Ba3Ti2O6(O2) in Cm
functional: r²SCAN
ΔHf: -3.06 eV atom⁻¹

CuMgMn3Ti3O12 in P1
functional: r²SCAN
remark: the magnetic order is undecided
largest atom-resolved magnetic moment: 3.95 Bohr magnetons
saturation magnetization: 0.34 T
absolute DOS spin polarization at EF: 100 %
ferromagnetic stabilization energy relative to the lowest competing magnetic order: -23 meV per magnetic atom